DFT results

At the PBEsol+U level, ZnTe [F-43m] (+4.5% shear strain between [001] and [110]) shows an E(ε) − E(0) of 5.624 meV atom⁻¹ and a shear component of the stress tensor of 1.424 GPa.
At the r2SCAN+D3(BJ) level, MgZnHgCl6 [Cm, #8] shows a heat of formation of -1.5 eV per atom.
At the DFT-r2SCAN level, InGaAsSb [P4mm, #99] (-0.75% biaxial strain in the (001) plane) shows a cell parameter a of 3.833 Å, a unit-cell edge length c of 7.003 Å, a density of 6.154 g/cm3, a nearest-neighbor distance averaged over all atoms of 2.657 Å, a shortest Ga–neighbor distance in the first coordination shell of 2.717 Å and a maximum distance from Ga to its first-shell neighbors of 2.751 Å.
At the DFT-HSE06 level, SrCaAu2Ga2 [P-3m1] shows a volume of 23 A^3/atom.